Simulation summary

| crystal | space group | case | functional | remark | result |
|---|---|---|---|---|---|
| gaseous tris(dimethylamino)(methyl)silane (SiMe(NMe2)3) | - | N atom (bonded to 2 C and Si; one of 3 alike), isolated molecule | PBEsol ΔSCF on r2SCAN+rVV10 geometries | - | N 1s BE (vs. E_vac, one-point calibration to experiment) 403.77 eV; ΔBE(N 1s) vs. gas-phase NH₃ (reference N bonded to 3 H) -1.75 eV |
| AlH* → Al* + H* step on the (110) surface of IrAl with mixed Al/Ir termination | - | - | r2SCAN+rVV10//rev-vdW-DF2 | this method puts whole depositions too far uphill | reaction energy E_rxn, non-interacting separate adsorbates -0.11 eV |
| amorphous SiO2 with 4.1 OH per nm² | - | MoCl5 adsorbed on a full inhibitor layer of 1,3-dimethylimidazol-2-ylidene (bound by IMe + H* → C5H9N2*; 0.7 per nm²), 1.45 nm² cell | transition-state theory on r2SCAN+rVV10 | not checked against measurements; one patch of a glass that a learned potential made; the slab has a lower form; with estimated vibrations | E_a(molecular desorption, 400 °C) in the Arrhenius rate law 2.20 eV; log10 A (s⁻¹), molecular desorption, 400 °C 17.7; log10 k_des (k_des in s⁻¹) for desorption of the intact molecule at 250 °C -3.5; log10 k_des (k_des in s⁻¹) for desorption of the intact molecule at 400 °C 1.2; log10 k_des (k_des in s⁻¹) for desorption of the intact molecule at 550 °C 4.2 |
| m-HfO₂ (011) slab in vacuum (P21/c, 8 cation layers) | - | with 3 HF taken up on each face per 37 Å² cell | r2SCAN+rVV10 | not checked against measurements | cation layer 1 effective coordination number (layers numbered from the surface, mean of top and bottom) 6.5; cation layer 2 effective coordination number (layers numbered from the surface, mean of top and bottom) 6.5; cation layer 3 effective coordination number (layers numbered from the surface, mean of top and bottom) 6.7; cation layer 4 effective coordination number (layers numbered from the surface, mean of top and bottom) 6.7 |
| bare W(110) | - | butylsilane adsorbed, 1.13 nm² cell, gas at 10 Pa | transition-state theory on optB88-vdW//r2SCAN+rVV10 | not checked against measurements | log10 of the equilibrium site occupancy (fraction of sites) by the intact molecule at 250 °C, neglecting reactions 0.0 |
| O interstitial at the (2 3̄ 5)/(1̄ 0 1̄) asymmetric GB (104°) of NiSi (MnP structure) | - | site ranked 80 of 156 from the most stable by a learned potential, 0.79 solute atoms per nm² | r2SCAN meta-GGA | not checked against measurements; may depend on the cell's size | segregation energy with the solute's ground-state site in bulk NiSi taken as zero (negative when bound) -0.35 eV |
| pristine surface of amorphous InGaZnO₄ | - | surface O atom (bonded to Zn, and to Ta of the adsorbate; 0.3 Å below the adsorbate-free surface's top heavy atom) beside the adsorbed product of the step Ta(NMe2)5 → Ta(NMe2)4* + NMe2*, coverage 0.86 per nm² | r2SCAN on r2SCAN+rVV10 geometries | one small patch, and a learned potential made the glass; the product may have lower forms | net Bader charge of the oxygen atom in the ground state -1.21 e; atoms-in-molecules (AIM) charge on O with the core vacancy present and its charge counted -0.76 e |
| (001)Si/Si₄O₅N₂ structure | - | N atom (bonded to 3 Si at 1.70 to 1.72 Å; 4.7 Å from the defect's centre; 3.7 Å into the amorphous Si4O5N2 from the interface) at interstitial H (charge -1; 4.2 Å into the amorphous Si4O5N2 from the interface) in a stack | HSE06 ΔSCF | atoms' shifts narrowly missed their lab check; one small model of the interface | N 1s binding energy shift relative to the average inside the defect-free amorphous Si₄O₅N₂ -0.32 eV |
| sphalerite-structure Ga₀.₇₅Sc₀.₂₅N:La (8.33 at.% of cations) | - | stress-free, one quasi-random Ga32Sc12La4N48 cell | r2SCAN+rVV10 | - | mean q_B(Ga) 1.61 e; mean q_B(Sc) 1.87 e; mean q_B(La) 1.82 e; mean q_B(N) -1.69 e |
| H_i defect in amorphous In-Ga-Zn oxide, cation ratio In:Ga:Zn = 1:2:1 | - | charge 0, with H bonded to Ga at 1.71 Å, and 2.25 Å from the nearest O | r2SCAN meta-GGA | a learned potential made the glass | Q_B(H) -0.08 e |
| Mo(110) with half a monolayer of O adsorbed at three-fold hollows in a (2×1) pattern | - | surface Mo atom (bonded to O and 10 Mo, and to N of the adsorbate; 0.9 Å below the adsorbate-free surface's top heavy atom; one of 2 alike) beside reacted Hf(NMe2)4 (split into C6H18HfN3 (on Mo and O) and C2H6N (on Mo)), coverage 0.89 per nm² | RPBE ΔSCF on r2SCAN+rVV10 geometries | its lab check passed, but had no case like this; other products may be lower | Mo 3d5/2 binding energy (referenced to the Fermi level, calibrated to one measured line) 227.98 eV; ΔE_B(Mo 3d5/2) relative to the substrate line 0.08 eV |
| ferroelectric lithium metatantalate | - | substitutional sodium impurity at the tantalum site (NaTa) | r2SCAN with HSE06 band edges | - | zero-phonon line energy E_ZPL for capture of an electron by the defect with charge -1 3.76 eV; lattice relaxation energy for electron capture by the -1 charge state 2.32 eV; emission FWHM at room temperature for electron capture in charge state -1 1.00 eV |
| gas-phase reaction TiCl₂(NH₃)⁻ → TiCl(NH₃) + Cl⁻ | - | - | ωB97M-V//ωB97X-D3(BJ) | not checked against measurements; a ground state's spin is unsure; spin-contaminated | dissociation energy (T = 0 K) 2.11 eV |
| atomic Rh adsorbed on Rh(111) precovered with 3.0 PF3 per nm² | - | 1.01 nm² cell | rev-vdW-DF2 | - | shortest Rh-Rh bond length at the adsorbate/surface interface 2.43 Å |
| first intermediate in the aqueous cleavage of the Ti-N bond of Ti(OH)3-NHTi(OH)3 (a cluster model of the oxidised surface of a nitride of Ti) by HF2⁻ with NH4⁺ | - | 3 further explicit waters, etchant at 1 mol/L, its parts already together, a path on which the metal first binds the new group; at this point: with the bond whole and a new group other than water on the metal | ωB97M-V/SMD//B3LYP-D4 | - | Wiberg bond index of the Ti–N bond to the leaving group 0.39; partial charge on the central Ti from IAO population analysis 1.50 e; leaving N atom charge (IAO) -0.96 e; Ti-F Wiberg bond order (new bond) 0.71 |
| monoclinic ZrO2 | P21/c | Ni on Zr's site | r2SCAN meta-GGA | - | nearest-neighbour Ni–O distance, charge state -3 1.92 Å; distance of the Ni atom from the lattice site, charge -3 0.85 Å |
| nickel monoaluminide | #221 | in compression along [111], other stresses relaxed | r2SCAN meta-GGA | not checked against measurements; approximate; only a few wavevectors were tested | ideal strength (true stress, limited by phonon instability) 64.7 GPa; critical engineering compressive strain ε_c for the first lattice instability 11.6 % |
| gaseous Hf(MeCp)Me(OMe) | - | name: methoxo(methyl)(methylcyclopentadienyl)hafnium | B2GP-PLYP-D3(BJ)//ωB97X-D3(BJ) | not checked against measurements; more diffuse functions might bind the anion more | adiabatic electron affinity EA_ad 0.24 eV; negative-ion vertical detachment energy 0.28 eV |
| AlMe2Cl adsorbed on hydroxylated anatase TiO2(001), with 4.7 terminal OH per nm² | - | coverage 0.78 per nm², intact | ωB97M-V//r2SCAN+rVV10 | not checked against measurements; the real surface's reconstruction is left out; at best metastable, as a reacted form is lower in r2SCAN+rVV10 | E_ad with ½ E([AlMe2Cl]2) as the gas-phase reference -0.96 eV |
| the (21-34) twin boundary in WC-type WC | - | - | DFT (PBEsol) | not checked against measurements | GB energy 4.131 J m⁻² |
| 2D Ga₂Se₃ monolayer of the α-In₂Se₃ structure type | - | at +4% biaxial strain, in a form with sixfold metals and the middle anion moved along a lattice vector, on the polar form's lattice | DFT-LDA | not checked against measurements | energy relative to the polar phase 34.04 meV per 5-atom cell |
| initially bare InP(110), after adsorbing 16.3 F per nm² | - | 1.47 nm² cell | r2SCAN+rVV10 | a rebuilt layer, which a real surface needn't reach | mean Bader charge before the modification, lifted surface P bonded to 3 F of the added atoms -0.82 e; mean Bader charge after the modification, lifted surface P bonded to 3 F of the added atoms 2.55 e; mean bond length before surface treatment for the retained back bonds to indium of a lifted surface phosphorus atom binding 3 added F 2.509 Å; d_avg of uncleaved phosphorus–indium back bonds once the surface is modified (lifted surface P carrying 3 added F) 2.797 Å |
| 2H-WSe2 | P63/mmc | vacancy of W, 2H polytype, at the measured lattice, charge 0, atom: Se with 2 W at 2.45 to 2.55 Å, 2.5 Å from the defect | r2SCAN ΔSCF | such values missed their lab check, which had only other elements; the ground state's spin is unsure | Se 3d core-level shift relative to the perfect crystal -0.96 eV; initial-state Se 3d binding-energy shift with respect to the pristine crystal -0.56 eV; core-hole screening component of the selenium 3d XPS chemical shift vs. the defect-free crystal -0.40 eV |
| Si-terminated NbSi₂(101̄2) surface with one Si atom at 0.4 Å depth replaced by Ta | - | - | rev-vdW-DF2 | - | h_Ta above the clean-surface top atomic plane -0.09 Å; Ta displacement from the ideal lattice site 0.44 Å; distance between Ta and the closest Si atom 2.58 Å; distance between Ta and the closest Nb atom 2.70 Å; partial charge on Ta from Bader analysis 0.39 e; max. host atom displacement 0.83 Å |